{"compound": "Ga3Zn4PdLa2", "space_group": "P-4m2", "system": "neutral vacancy on the La sublattice, supercell size: 30 atoms, reference: pure elements", "method": "MACE-MPA-0 (machine-learned potential)", "defect formation energy [eV]": 3.58}
{"compound": "BaPbI", "system": "neutral Pb vacancy in a sheet, 24-atom cell, from the pure elements", "method": "MACE-MPA-0 (machine-learned potential)", "defect formation energy [eV]": 0.55}